First-principles data

r2SCAN run on copper iron sulfide (CuFeS2) (space group No. 115) finished: formation energy = -0.54 eV per atom [lab value: CuFeS2 (tetragonal, I-42d): formation enthalpy = -190.4 kJ/mol (298 K)]
r²SCAN+rVV10 run on bismuth indium sulfide (Bi3InS6) (space group No. 160) finished: density = 6.16 g/cm³, energy above competing phases = 42 meV/atom, cohesive energy = 3.37 eV/atom